Calculated properties

## SiHCl₃* → SiHCl₂* + Cl* on Si-terminated IrSi(011) (b < a < c) with 7.6 Si nm⁻² preadsorbed, slab area 1.57 × 10⁻¹⁴ cm² per cell
RPBE//rev-vdW-DF2 results
remark: the saddle is mainly another motion than the bond's breaking
transition-state energy relative to the gas-phase reactant: 0.80 eV

## the aqueous oxidation of the Si-Si bond of Si(OH)3-SiH2PH2 (a cluster model of phosphorus-doped silicon) by H2O2, 3 further explicit waters, etchant at 1 mol/L, multistep oxidation
ωB97M-V/SMD//B3LYP-D4 results
remark: this method missed its lab check
G_rel of the reactant complex (RC) at 25 °C, with the infinitely separated reactants set to zero: 23.2 kJ mol⁻¹
ΔG at 25 °C from the separated reactants to the first transition state (Si–O bond formation with hydrogen transfer): 74.5 kJ mol⁻¹
Gibbs free energy of the first intermediate (adduct) relative to the separated reactants at 25 °C: 72.7 kJ mol⁻¹
Gibbs free energy change from the separated reactants to the second intermediate, an adduct, at 25 °C: 55.8 kJ mol⁻¹
Gibbs energy of the third transition state relative to the separated reactants (Si-O forms, Si-Si breaks, O-O breaks and 2 H transfers, 25 °C): 104.6 kJ/mol
relative Gibbs energy of the post-reaction complex (25 °C, separated reactants as zero): -535.8 kJ mol⁻¹

## monoclinic HfO₂ (P2₁/c, #14), Sr–Cu defect pair (Sr_Hf–Cuᵢ), charge +2, spin 1/2, about C1 symmetry, nucleus: Hf with 7 O at 2.03 to 2.26 Å, 3.12 Å from the atom with the most spin
PBEsol on HSE06 geometries results
remark: the isotropic part lacks core polarization
¹⁷⁷Hf Fermi contact hyperfine interaction: -6.52 MHz
¹⁷⁷Hf anisotropic hyperfine parameter b (A∥ = a + 2b): -0.26 MHz

## alpha-GaN, As–B defect pair (As_N–B_Ga), charge +2, atom: As with 1 N at 2.10 Å, 1 B at 2.16 Å and 3 Ga at 2.30 to 2.49 Å, part of the defect
r2SCAN ΔSCF results
remark: such values missed their lab check
ΔE_B(As 3d) relative to As_Ga (q = +2): -3.02 eV
initial-state component of the As 3d XPS chemical shift, referenced to arsenic substituting for gallium in the +2 charge state: -2.90 eV
final-state screening term in ΔE_B(As 3d) relative to As_Ga(q = +2): -0.12 eV

## single Cd atom on free-standing ML 1T-TiS₂ with a top-bottom S vacancy pair at the shortest possible separation, as adsorbed
r2SCAN+rVV10 results
QTAIM charge of Cd: 0.23 e
closest Cd–Ti distance: 3.01 Å

## amorphous In-Ga oxide (In:Ga = 3:1), O atom (bonded to 3 In; 3.36 Å from the defect) at an O vacancy (charge 0; the missing O was bonded to 3 In; nearest metals In at 1.6 Å, In at 2.2 Å, In at 2.6 Å, In at 2.8 Å and Ga at 3.0 Å)
LAK on r2SCAN geometries results
remark: such values missed their lab check; a learned potential made the glass
C_Q(¹⁷O): 4.16 MHz

## Si-Si bond cleavage in SiH(SiH₃)₂-SiH₃ (a cluster model of silicon) by F⁻ in aqueous solution, associative attack at 1 molar etchant, with 4 more water molecules included explicitly
LC-ωPBE-D3(BJ)/SMD//B3LYP-D4 results
remark: this method missed its lab check
G_rel of the reactant complex (RC) at 25 °C, with the infinitely separated reactants set to zero: 28.6 kJ mol⁻¹
Gibbs free energy change at 25 °C from the separated reactants to transition state 1 (Si-F bond-forming step): 67.3 kJ mol⁻¹
Gibbs free energy of the first intermediate (adduct) relative to the separated reactants at 25 °C: 61.9 kJ mol⁻¹
free energy of intermediate 2, with the bond cleaved and a new group on the centre, relative to the isolated reactants at 25 °C: 124.3 kJ mol⁻¹
relative Gibbs energy of IM3 at 25 °C (bond broken, new group bound to the center, separated reactants = 0): 128.0 kJ mol⁻¹
G(TS4) − G(separated reactants) for H transfer at 25 °C: 124.0 kJ mol⁻¹

## OH-terminated amorphous InGaZnO₄ (6.9 OH nm⁻²), surface O atom (bonded to Ga, and to Mo of the adsorbate; 0.6 Å below the adsorbate-free surface's top heavy atom) beside the adsorbed product of the step O-MoF5* + H2O → O-MoF4(OH)* + HF (earlier: MoF6 binds at O-H and loses F as HF), surface concentration Γ = 0.86 nm⁻²
PBEsol ΔSCF on r2SCAN+rVV10 geometries results
remark: its lab check passed, but had no case like this; one small patch, and a learned potential made the glass; the surface is metastable, as it has a lower form; the product may have lower forms; less sure, as electrons probably drifted into a level that the hole pulls down
BE(O 1s) relative to E_vac of the surface prior to adsorption (single-line experimental calibration): 536.40 eV
O 1s chemical shift referenced to the substrate's own O 1s line: 1.76 eV

## interstitial Si near the interface of SiO2 on Si(001) (model 3), a-SiO₂, distance to interface 1 = 0.2 Å, q = +2: bonds to 2 O + 2 Si, q = 0: bonds to 1 O + 2 Si
HISS results
remark: one site in one model; one charge is only metastable; the defect moves or rebonds away from this site; its depth differs with its charge; the same calculation in HSE06 missed its lab check
trap energy E_T − E_V for the +2/+1 transition, referenced to the Si valence band: -0.50 eV

## β-Si3N4(0001) with 6.0 NH2 and 6.0 NH per nm², band of the umbrella of CH3 bonded to C (mixed with the wag of CH2 bonded to C and N; 2 modes per cell) at the reacting site before the step N-Hf(NH2)(NEtMe)2* + NH3 → N-Hf(NH2)2(NEtMe)* + HNEtMe (earlier: Hf(NEtMe)4 binds at N-H and loses NEtMe as HNEtMe, then NH3 replaces the grafted group's NEtMe with NH2, releasing HNEtMe), 1.5 nm² cell
rev-vdW-DF2 results
remark: not checked against measurements
per-cell infrared absorption intensity for light polarized normal to the surface: 0.3 km/mol

## alpha-Al₂O₃ (R3̄c, #167), Ga–Mg defect pair (Ga_Al–Mg_Al), charge +2, spin 3/2, about C1 symmetry, nucleus: O with 3 Al at 1.90 to 1.99 Å, 2.69 Å from the atom with the most spin, the higher in isotropic coupling's size of 2 such
DFT-HSE06 results
a_iso(¹⁷O): -18.3 MHz
¹⁷O anisotropic HFCC A_aniso (A∥ = A_iso + 2A_aniso): -40.4 MHz
¹⁷O C_Q: -12.6 MHz
nuclear quadrupole coupling asymmetry η: 0.14
net spin within the atom's Voronoi cell: 0.801 electrons
s-orbital spin population in the atom's PAW sphere: 0.013 electrons

## Rh_i in amorphous Al₃O₃N, charge q = +1, average of all cells
r2SCAN+rVV10 on r2SCAN geometries results
remark: not checked against measurements; a learned potential made the glass
barrier for 10 Å migration out of its deepest site: 2.70 eV

## clean C54 TiSi₂(001) surface, surface Si atom (bonded to 2 Si and 3 Ti, and to S of the adsorbate; 0.1 Å below the adsorbate-free surface's top heavy atom) beside reacted SOCl2 (split into S (on Si and Ti), O (on Si and Ti) and 2 × Cl (on Ti)), surface concentration Γ = 0.64 nm⁻²
r2SCAN on r2SCAN+rVV10 geometries results
remark: the thin slab distorts; the surface is metastable, as it has a lower form; other products may be lower
Si Bader charge (ground state): 0.06 e
Bader atomic charge q(Si) in the core-hole final state, hole charge counted: -0.73 e

## amorphous mixed oxide of indium, gallium and zinc in the atomic proportions 3:1:1, Ga atom (bonded to 5 O; 3.36 Å from the defect) at an O vacancy holding two H (charge 0; as two H on metals; the missing O was bonded to 2 In and 1 Ga; nearest metals In at 1.8 Å, Ga at 2.0 Å, In at 2.9 Å, Zn at 3.1 Å and In at 3.3 Å)
LAK on r2SCAN geometries results
remark: such values missed their lab check; a learned potential made the glass; includes a lasting rearrangement of the glass
quadrupole interaction constant C_Q of the ⁷¹Ga nucleus: -17.7 MHz

## the reaction Pt(CH3)(CO)2* → Pt(CH3)(CO)* + CO* on Pt(111)
RPBE//rev-vdW-DF2 results
remark: a ligand is bound by another atom than usual
E_TS − E_IS, with the adsorbed reactant as initial state: 0.04 eV

## vacancy of Mo beside O on Se's site in free-standing monolayer 2H-MoSe2
DFT-HSE06 results
remark: such sites, shapes and spins missed their lab check
Bader charge on O (q = -1): -1.01 e
shortest O–Mo bond length, charge state -2: 1.92 Å
Bader charge on O (q = -2): -1.00 e